Simulation summary

When Mg₃InV₁₆O₃₆ [P1] is calculated with HSE (remark: the magnetic order is undecided), the magnetization M is 0.05 Bohr magnetons per atom.

We ran RPBE on the (100) surface of RuSb3 [Im-3] (slab: large) and found that its DFT (RPBE) adsorption energy for H* is 0.02 eV.

We ran r2SCAN+rVV10 on Ga₂S₅ [C2/m] and found that its compression modulus is 25 GPa.

We ran r2SCAN+U on La2Mo2O7 [Pnnm] and found that its formation energy of a surface O vacancy is 3.99 eV.

We ran r²SCAN on Sr5Ca3Si4 [Pm] and found that its compression modulus is 35 GPa.

We ran r²SCAN on MgGaAlO₄ [Imma] and found that its formation energy per atom is -2.82 eV/atom.

We ran LDA on GaSbO₄ [Cmmm] and found that its magnetization M is 0.00 Bohr magnetons per atom.

We ran r2SCAN+rVV10 on Cd₄BeTe₅ [P3m1] and found that its shear elastic modulus is 14 GPa and its Young's modulus E is 39 GPa.

When the (001) facet of TaCu [P4/nmm] is calculated with r2SCAN+rVV10, the surface energy per unit area is 2.54 J/m2.

When the (114) facet of CaPd₅Ge₂ [I4/mmm] is calculated with r²SCAN, the electron work function is 4.23 eV.

When CdAl₄As₄Se [R3m] is calculated with HSE, the formation energy per atom is -0.63 eV/atom.

We ran r²SCAN on the (0001) surface of Si19Te8 [R3c] (remark: may be polar) and found that its surface energy per unit area is 0.73 J/m2.